{"formula": "H in-diffusion at Si-terminated C54 TiSi2(111)", "case": "axes a < b < c, 1.5 H atoms/nm², from its most stable site up to 2.15 Å deep to that 2.15 to 4.3 Å deep, no tunneling", "xc": "BEEF-vdW + harmonic transition-state theory on rescaled rev-vdW-DF2 geometries and vibrations", "remark": "not checked against measurements; the clean surface is partly reconstructed", "lg(k/s⁻¹) at 200 °C": 8.3, "lg(k/s⁻¹) at 300 °C": 9.2, "lg(k/s⁻¹) at 400 °C": 9.8}